Simulation summary

* Ta$_3$Mn$_3$Ir$_3$Al$_2$Tl (#44): TM (remark: doubtful: it includes the strain energy of another functional's geometry) energy relative to the composition-weighted average of TaMnIrAl and TaMnIrTl in their F$\bar{4}$3m forms 8.653 meV/atom